β-Si<sub>3</sub>N<sub>4</sub>, Au<sub>Si</sub> defect, charge -2, spin 1/2, about C1 symmetry, nucleus: N with 3 Si at 1.72 to 1.75 Å, 4.65 Å from the atom with the most spin | HSE06 | ¹⁴N Fermi contact hyperfine constant 5.19 MHz | ¹⁴N dipolar HFCC A<sub>dip</sub> (A∥ = A<sub>iso</sub> + 2A_dip) 1.16 MHz | e²Qq/h (¹⁴N) -2.28 MHz | η 0.17 | Voronoi atomic spin population ρ 0.021 electrons | s contribution to the site's PAW-sphere spin magnetisation 0.002 electrons
molecular O<sub>2</sub> at an interstitial site in a-Ga-Zn-O (Ga:Zn atomic ratio 1:5), at a site beside a void where it rests at charge 0 as a triplet O2 molecule, with O bonded to no metal, and O bonded to Zn at 2.47 Å | DD-PBE0 (remark: a learned potential made the glass; not checked against measurements, and a related check on crystals missed; one site in one model) | (1-/0) acceptor level below the conduction band 1.43 eV
tetragonal PbTiO<sub>3</sub>, Co<sub>i</sub> defect | r²SCAN with HSE06 band edges (remark: a lower state may be missing; less sure for a partly filled d or f shell; the host's gap is unsure) | (2+/3+) triple donor level above the valence band 0.74 eV | (2+/3+) triple donor level below the conduction band 2.32 eV | (1+/2+) double donor level above the valence band 1.72 eV | (1+/2+) double donor level below the conduction band 1.34 eV
clean (100)-oriented tungsten surface, one impact of a neutral 15 eV He atom, incident along the normal, on a line that passes 0.46 Å from W at the top and 1.80 Å from W 1.5 Å below the top, slab at 0 K, depths below the host's highest atom, negative above it | r²SCAN molecular dynamics (remark: one trajectory, not a mean) | instantaneous penetration depth of the projectile at 14.8 fs -1.39 angstrom | instantaneous penetration depth of the projectile at 17.3 fs -1.80 angstrom | instantaneous penetration depth of the projectile at 19.9 fs -2.21 angstrom | instantaneous penetration depth of the projectile at 22.4 fs -2.63 angstrom | instantaneous penetration depth of the projectile at 27.4 fs -3.48 angstrom | instantaneous penetration depth of the projectile at 29.8 fs -3.90 angstrom
F on O's site in amorphous In-Ga-Zn oxide (In:Ga:Zn = 4:2:3), at an O site originally bonded to Ga at 1.82 Å, Zn at 1.97 Å, Zn at 2.02 Å, In at 2.26 Å | DD-PBE0 (remark: a learned potential made the glass; not checked against measurements; one site in one model) | (1-/1+) transition level below the conduction band -0.56 eV
tetragonal (P42/nmc) ZrO2 with Gd on 3.12% of the cation sites and F on 1.56% of the anion sites, stress-free, one quasi-random Zr31GdO63F cell | PBEsol (remark: not checked against measurements) | minimum pseudocubic lattice parameter 5.082 angstrom | intermediate pseudo-cubic cell parameter 5.082 angstrom | long-axis lattice parameter of the pseudocubic cell 5.190 angstrom
InGaZnO<sub>4</sub> with an amorphous structure, In atom (bonded to 5 O; to 6 O without the defect; 3.30 Å from the defect) at interstitial H (charge -1; as a hydroxyl; nearest metals Ga at 2.5 Å, In at 2.7 Å, In at 2.9 Å, In at 2.9 Å and Zn at 3.0 Å) | r²SCAN (remark: such values missed their lab check, which had only other elements; a learned potential made the glass; it may ionize in a larger cell; metals trap two of the electrons, and in HSE06 such forms are almost never as stable as charge +1; includes a lasting rearrangement of the glass) | C_Q(¹¹⁵In) -81 MHz | quadrupole asymmetry parameter η 0.26
six-coordinated surface site of ScF<sub>3</sub>(100), reaction Sc* + 3 F* + CH4(g) → Sc vacancy + ScF2(CH3)(g) + HF(g) at a top Sc atom (originally bonded to 6 F), 1.62 nm² cell | HSE06-D3(BJ)//r²SCAN+rVV10 (remark: r2SCAN+rVV10 missed its lab check on which materials etch; includes a rearrangement of the surface; the vacancy's form may be peculiar to r2SCAN+rVV10) | overall reaction energy, normalized per atom removed 7.60 eV
amorphous In-Ga-Zn oxide (In:Ga:Zn = 1:1:4), Zn atom (bonded to 4 O; 2.69 Å from the defect) at interstitial H (charge +1; as a hydroxyl; nearest metals Zn at 2.4 Å, Zn at 2.4 Å, Zn at 2.5 Å, Zn at 2.7 Å and Zn at 2.8 Å) | HSE06 on r²SCAN geometries (remark: such values missed their lab check; a learned potential made the glass) | ⁶⁷Zn quadrupole coupling C_Q (eQV_zz/h) 15.3 MHz
the reaction CH3O* → HCHO* + H* on Si-terminated PtSi(011) (axes b < a < c) | harmonic transition-state theory on optB88-vdW//rev-vdW-DF2 (remark: the same calculation in rev-vdW-DF2 missed its lab check on barriers) | base-10 logarithm of the forward reaction rate constant in s⁻¹ at 200 °C -1.4 | base-10 logarithm of the forward reaction rate constant in s⁻¹ at 300 °C 0.9 | base-10 logarithm of the forward reaction rate constant in s⁻¹ at 400 °C 2.6 | base-10 logarithm of the per-site reverse rate constant in s⁻¹ at 300 °C and unit coverages 2.9
wurtzite BeO, H<sub>i</sub> defect, charge +1, no free-carrier scattering, 1e20 defects/cm³, 300 K, relaxation-time approximation | PBEsol (partly with r²SCAN force constants) + T-matrix and Boltzmann transport (remark: the same calculation in r2SCAN missed its lab check on dopants that give free carriers; the defect's scattering is probably a little low; rough, as an atom is too loosely held to be harmonic) | frequency up to which the spectral thermal conductivity integrates to 50% of κ<sub>lat</sub> 9.5 THz | MFP below which phonons contribute 50% of the lattice thermal conductivity 49 nm
amorphous SiO2 with 4.1 OH per nm², reaction [C2F3O2]* + Ru(EtCp)2 → EtCp* + [C2F3O2]Ru(EtCp) (Ru(EtCp)2 = bis(ethylcyclopentadienyl)ruthenium) at a full inhibitor layer of CF3COOH (bound by CF3COOH + OH* → C2O2F3* + H2O; 3.4 per nm²), less one molecule per cell,, 1.45 nm² cell | r²SCAN+rVV10 (remark: not checked against measurements; a higher saddle may lie on the way; from a constrained structure, not a true saddle; one patch of a glass that a learned potential made; the slab has a lower form) | TS energy relative to separated reactants 1.58 eV | activation barrier relative to the adsorbed state 2.43 eV
initially clean amorphous HfO<sub>2</sub> with 5.0 O atoms per nm² each replaced by 2 F, removal of one surface atom as HfF4(g), 1.20 nm² cell | HSE06//r²SCAN+rVV10 (remark: not checked against measurements; a rebuilt layer, which a real surface needn't reach; an upper bound; one patch of a glass that a learned potential made) | removal energy of the most easily removed site found, with surface species providing any ligands 2.46 eV
isolated S⁰–Nb⁰ atom pair, lowest electronic state found, spin-unrestricted | scalar-relativistic r²SCAN | difference between the numbers of majority- and minority-spin electrons at 2 Å 3
PF<sub>2</sub>(ads) → PF(ads) + F(ads) on hexagonal MoSi<sub>2</sub>(10-11) (Si termination) | r²SCAN+rVV10//rev-vdW-DF2 (remark: the same calculation in rev-vdW-DF2 missed its lab check; the surface itself rearranges) | activation energy from the adsorbed reactant 0.75 eV
monoclinic P21/c ZrO<sub>2</sub> with 3.12% cation-site Ba doping and 1.56% of O sites vacant for charge compensation, clamped to the polar phase's (001) plane at 0% biaxial strain, in its own lowest orientation, one quasi-random Zr31BaO63 cell | LDA (remark: not checked against measurements) | ΔE relative to the polar Pca2_1 film -21.0 meV per formula unit